Simulation summary

At the DFT (r2SCAN) level, the CsCNS (100) surface (space group Pnma) (11.9 Å slab) shows an ionization energy of 5.8 eV.